cubic SrTiO3 in Pm-3m, Ce substituting for Sr, 12.5% Ce by DFT (r2SCAN) (remark: doubtful: the moment doesn't fit the electron count, so bands are partly filled on this k-mesh) -> cell spin magnetic moment 0.685 μB, largest single-site spin moment (m$_{max}$) 0.928 μB
FePt2Zn in P4/mmm, (110) surface, 9.8 Å film by hybrid DFT (HSE06) (remark: doubtful: it includes the strain energy of another functional's geometry) -> specific surface energy 1.85 J m⁻²
AlAu in P$\bar{3}$1m, Tl on the Al site, 1-in-18 replacement by rev-vdW-DF2 -> density of states N(E) averaged over approximately E$_F$ ± 0.4 eV 0.216 states/eV per atom
C$_2$SiZr$_4$ in P2$_1$/m, neutral Zr vacancy (4-fold site), relative to the pure elements, supercell of 28 atoms by DFT (LDA) (remark: doubtful: it includes the strain energy of another functional's geometry) -> energy of formation 6.42 eV